| crystal | space group | system | functional | result |
|---|---|---|---|---|
| HgAg3Pd4 | No. 47 | - | r2SCAN | shear modulus 30 GPa; Young's modulus 84 GPa |
| V2ReMn | P4/mmm | - | r2SCAN | formation energy -0.30 eV/atom |
| AsOCl (arsenic oxychloride) | No. 19 | (201) surface plane | r2SCAN+rVV10 | surface energy 0.16 J/m2 |
| PbMnO3 (lead manganite) | No. 194 | double counting: following, bands: pbesol, kelvin: 600, wavelength: 633 | PBEsol+DMFT at 600 K with no U on the anions, paramagnetic, at long wavelengths | long-wave refractive index by DMFT 3.06 |